First-principles data

Within PBEsol on r²SCAN geometries, Rh diffusing interstitially in N1 Ta2 in No. 162 (remark: not checked against measurements; a lower, disordered structure isn't counted) is found to have a barrier to migration parallel to the (001) plane of 1.24 eV, an Em (3D) of 2.36 eV and a highest saddle-point energy along the Rh diffusion path relative to bulk Rh of 6.90 eV.
Within DFT-r2SCAN, Sb migration by the interstitial mechanism in TiAlN2 in I41/amd (an ordered alloy) (remark: not checked against measurements) is found to have an activation energy for migration in the [100] direction of 2.63 eV, a barrier to migration parallel to the (001) plane of 2.88 eV, an Em (3D) of 3.16 eV, a highest saddle-point energy along the Sb diffusion path relative to bulk Sb of 17.25 eV, an energy of the true interstitial relative to the lowest-energy configuration, in which it occupies a host site of 1.41 eV and an activation energy for migration as a true interstitial, with no stop on a host atom's site of 1.21 eV.
diffusion of the pair of substitutional Zr and a vacancy on Ru sites along the Σ3 (112)[1-10] symmetric tilt grain boundary in CsCl-type RuAl was studied in RPBE (remark: not checked against measurements; a path might leave an antisite behind), where its energy barrier to migration along [1-10] equals 2.51 eV, its energy barrier to migration along [11-1] equals 3.58 eV, its migration barrier along the easiest direction, referenced to bulk equals 0.19 eV and its migration barrier in the easiest direction minus the bulk's, plus the segregation energy equals -0.92 eV.
diffusion of the interstitial C in bulk fluorite NiSi2 was studied in DFT-r2SCAN (remark: not checked against measurements), where its migration energy equals 0.57 eV.
Nb diffusing interstitially in Ni3 Si1 in No. 221 was studied in DFT-r2SCAN (remark: not checked against measurements; a lower, disordered structure isn't counted), where its Em (3D) equals 2.01 eV and its highest saddle-point energy along the Nb diffusion path relative to bulk Nb equals 6.29 eV.
Sb diffusing interstitially in C1 N1 Ti2 in No. 141 (ordered phase of the alloy) was studied in optB86b-vdW on r²SCAN geometries (remark: not checked against measurements), where its barrier to migration parallel to the (001) plane equals 4.21 eV, its upper-bound activation energy for migration in three dimensions equals 4.21 eV, its highest saddle-point energy along the Sb diffusion path relative to bulk Sb equals 15.87 eV, its energy of the true interstitial relative to the lowest-energy configuration, in which it occupies a host site equals 3.11 eV and its activation energy for migration as a true interstitial, with no stop on a host atom's site equals 1.12 eV.
Within RPBE on r²SCAN geometries, Cu diffusion by exchange with a vacancy in Al3 Ru2 in No. 139 (substitutional on the Al site, paired with V_Al) (remark: not checked against measurements; an upper bound; activation energies built on it missed their lab check) is found to have a barrier to migration parallel to the (001) plane of 0.76 eV, an upper-bound activation energy for migration in three dimensions of 2.26 eV and a highest transition-state energy among the impurity hops, referenced to the ground-state impurity–vacancy complex of 0.29 eV.
Within RPBE on r²SCAN geometries, Pd diffusing interstitially in C2 Si1 Ti3 in No. 194 (remark: not checked against measurements) is found to have a barrier to migration parallel to the (001) plane of 0.17 eV and a highest saddle-point energy along the Pd diffusion path relative to bulk Pd of 0.65 eV.
Re diffusion by exchange with a vacancy in B2 Hf1 in No. 191 (substitutional on the Hf site, paired with V_Hf) was studied in optB86b-vdW on r²SCAN geometries (remark: not checked against measurements; activation energies built on it missed their lab check), where its barrier to migration parallel to the (001) plane equals 6.00 eV, its upper-bound activation energy for migration in three dimensions equals 9.01 eV and its highest transition-state energy among the impurity hops, referenced to the ground-state impurity–vacancy complex equals 6.00 eV.
Be diffusion by exchange with a vacancy in Al1 Ni1 in No. 221 (substitutional on the Al site, paired with V_Al) was studied in RPBE on r²SCAN geometries (remark: not checked against measurements; an upper bound; activation energies built on it missed their lab check), where its Em (3D) equals 1.77 eV and its highest transition-state energy among the impurity hops, referenced to the ground-state impurity–vacancy complex equals 1.61 eV.
Within PBEsol on r²SCAN geometries, Mn diffusing interstitially in Ni2 Si1 in No. 62 (lattice parameters b < a < c) (remark: not checked against measurements) is found to have an activation energy for migration in the [010] direction of 0.86 eV, an Em (3D) of 0.96 eV and a highest saddle-point energy along the Mn diffusion path relative to bulk Mn of 4.57 eV.
diffusion of the F interstitial or interstitialcy along the Σ5 (310)[001] symmetric tilt grain boundary in rock-salt TiN was studied in DFT-r2SCAN (remark: not checked against measurements; may depend on the cell's width), where its energy barrier to migration along [1-30] equals 2.73 eV, its migration barrier along the easiest direction, referenced to bulk equals 1.16 eV and its migration barrier in the easiest direction minus the bulk's, plus the segregation energy equals -4.23 eV.
Within RPBE, diffusion of the pair of substitutional Al and a vacancy on Ta sites along the Σ7 (21-30) twin boundary in WC-type TaN (remark: not checked against measurements) is found to have an energy barrier to migration along [0001] of 3.39 eV and an energy barrier to migration along [4-510] of 5.52 eV.
Within optB86b-vdW on r²SCAN geometries, Os diffusing interstitially in Mo1 P1 in No. 187 (remark: not checked against measurements) is found to have a barrier to migration parallel to the (001) plane of 1.31 eV, an Em (3D) of 1.65 eV and a highest saddle-point energy along the Os diffusion path relative to bulk Os of 7.92 eV.
Au diffusion by exchange with a vacancy in Ru1 Si1 in No. 221 (substitutional on the Si site, paired with V_Si) was studied in DFT-r2SCAN (remark: not checked against measurements; activation energies built on it missed their lab check), where its Em (3D) equals 2.23 eV and its highest transition-state energy among the impurity hops, referenced to the ground-state impurity–vacancy complex equals 2.23 eV.
Bi diffusion by exchange with a vacancy in Al1 Rh1 in No. 221 (substitutional on the Al site, paired with V_Al) was studied in optB86b-vdW on r²SCAN geometries (remark: not checked against measurements; an upper bound; activation energies built on it missed their lab check), where its Em (3D) equals 2.05 eV and its highest transition-state energy among the impurity hops, referenced to the ground-state impurity–vacancy complex equals 1.55 eV.
Within optB86b-vdW on r²SCAN geometries, Pd diffusion by exchange with a vacancy in C1 Ta2 in No. 164 (substitutional on the Ta site, paired with V_Ta) (remark: not checked against measurements; activation energies built on it missed their lab check) is found to have a barrier to migration parallel to the (001) plane of 2.98 eV, an upper-bound activation energy for migration in three dimensions of 4.82 eV and a highest transition-state energy among the impurity hops, referenced to the ground-state impurity–vacancy complex of 2.48 eV.
Co migration by the vacancy mechanism in TiSi2 in Fddd (starting from Co on Si's site and a vacancy of Si, whose lowest pair has Co moved to Ti's site, axes a < b < c) was studied in RPBE on r²SCAN geometries (remark: not checked against measurements; an upper bound; activation energies built on it missed their lab check), where its activation energy for migration in the [1-10] direction equals 1.02 eV, its upper-bound activation energy for migration in three dimensions equals 1.10 eV and its highest transition-state energy among the impurity hops, referenced to the ground-state impurity–vacancy complex equals 0.85 eV.
Within DFT-r2SCAN, La diffusing interstitially in bixbyite Y2O3 (path: the lowest for long-range travel, charge +3) (remark: not checked against measurements) is found to have a migration barrier of 1.97 eV, a ΔVm (> 0 if the migration barrier rises under compression) of 7.1 Å³, a dE_m/dε for in-plane biaxial strain, (001) plane (ε > 0 in tension, min. over orientations) of -190 meV/%, a maximum ∂Em/∂ε_biax over orientations, (001) plane, tensile strain positive of 6 meV/%, a smallest signed change in migration barrier per unit tensile strain over all orientations, uniaxial stress along [110] of -100 meV/% and a maximum strain derivative of the migration barrier over orientations, uniaxial stress along [110] (tensile strain positive) of 24 meV/%.
S diffusing interstitially in rhombohedral LaAlO3 (path: the lowest for long-range travel along one line, charge +2) was studied in DFT-HSE06 (remark: an unconfirmed saddle; not checked against measurements), where its migration barrier equals 1.92 eV.
Within DFT-PBEsol, F migration by the interstitial mechanism in rock-salt TaC in Fm-3m (path: the lowest for long-range travel) (remark: not checked against measurements) is found to have a migration barrier of 1.29 eV, a ΔVm (> 0 if the migration barrier rises under compression) of 1.2 Å³, a rate of change of the diffusion barrier with equibiaxial tensile strain in the (001) plane of -42 meV/% and a slope of the hopping barrier versus tensile strain for uniaxial loading along [100] of -18 meV/%.
Li diffusion by exchange with a vacancy in Al3 Ni2 in No. 164 (substitutional on the Al site, paired with V_Al) was studied in optB86b-vdW on r²SCAN geometries (remark: not checked against measurements; an upper bound; activation energies built on it missed their lab check), where its barrier to migration parallel to the (001) plane equals 0.75 eV, its upper-bound activation energy for migration in three dimensions equals 1.06 eV and its highest transition-state energy among the impurity hops, referenced to the ground-state impurity–vacancy complex equals 0.22 eV.
Sc migration by the vacancy mechanism in Ti2AlN in P63/mmc (on Al's site, paired with a vacancy of Al) was studied in PBEsol on r²SCAN geometries (remark: not checked against measurements; an upper bound; activation energies built on it missed their lab check), where its barrier to migration parallel to the (001) plane equals 0.77 eV and its highest transition-state energy among the impurity hops, referenced to the ground-state impurity–vacancy complex equals 0.37 eV.
Within PBEsol on r²SCAN geometries, K diffusing interstitially in N5 Ta4 in No. 87 (remark: not checked against measurements) is found to have an Em (3D) of 5.63 eV and a highest saddle-point energy along the K diffusion path relative to bulk K of 9.64 eV.